DFT results

| Compound | Case | Method | Result |
|---|---|---|---|
| reactant complex (RC) for MoI4 + (CH3)3CNH2 → Mo((CH3)3CNH)I3 + HI (protolysis, gas phase) | triplet | ωB97X-D3(BJ) | scissile Mo–I bond distance 2.58 angstrom; Mo–I Mayer BO (bond cleaved in the reaction) 1.18; scissile H–N bond distance 1.02 angstrom; H–N Mayer BO (bond cleaved in the reaction) 0.94; Mo–N distance (bond formed in the reaction) 2.33 angstrom; Mo-N Mayer bond order (bond formed by the reaction) 0.38 |
| the transition state of the gas-phase protolysis MoI4 + CH3CH(CH3)OH → Mo(CH3CH(CH3)O)I3 + HI | triplet path | ωB97X-D3(BJ) | length of the breaking Mo–I bond 2.91 angstrom; order of the breaking molybdenum-iodine bond from Mayer analysis 0.55; length of the breaking H–O bond 1.47 angstrom; order of the breaking hydrogen-oxygen bond from Mayer analysis 0.16; r_Mo–O (forming bond) 1.91 angstrom; BO_Mayer(Mo–O) of the forming bond 0.80 |
| pre-reaction complex of the gas-phase protolysis MoI4 + HCOOH → Mo(HCOO)I3 + HI | triplet | ωB97X-D3(BJ) | scissile Mo–I bond distance 2.59 angstrom; Mo–I Mayer BO (bond cleaved in the reaction) 1.10; scissile H–O bond distance 0.98 angstrom; H–O Mayer BO (bond cleaved in the reaction) 0.89; Mo–O distance (bond formed in the reaction) 2.27 angstrom; Mo-O Mayer bond order (bond formed by the reaction) 0.26 |